DFT results

r²SCAN gives the Mössbauer hyperfine parameters of 197Au in hexagonal Ba3AuIn3Ge2 (No. 189) an Au quadrupole splitting of -0.54 mm/s, an electric field gradient (EFG) V_zz at gold nuclei of -5.09 ×10²¹ V/m² and an Au quadrupolar asymmetry parameter η_Q of 0.00.
r²SCAN gives orthorhombic Ba2PtGe3 (No. 69) an electric field gradient (EFG) V_zz at platinum nuclei of 31.7 ×10²¹ V/m² and a Pt quadrupolar asymmetry parameter η_Q of 0.02.